DFT results

Task: estimate the r2SCAN+SOC result for Ti2WAl2 (C2/m) (at 10 GPa).
Answer: density of states within about 0.2 eV of the Fermi level 0.630 states/eV per atom

Q: What does MS1 give for TiPd2Ag4 (C2/m) (at 5 GPa)?
A: The density of states within about 0.2 eV of the Fermi level is 0.439 states/eV per atom.

Task: estimate the vdW-DF2 result for HgTe (P6_3/mmc) (at 4 GPa) (remark: doubtful).
Answer: density of states within about 0.2 eV of the Fermi level 0.523 states/eV per atom

Q: What does HSEsol give for Pt5PbGe (P4/mmm)?
A: The density of states within about 0.2 eV of the Fermi level is 0.105 states/eV per atom, the shear modulus (Hill average) is 72.97 GPa, the Young's modulus (Hill average) is 197.0 GPa, the elastic constant C11 is 300.2 GPa, the elastic constant C12 is 208.3 GPa and the elastic constant C13 is 163.5 GPa.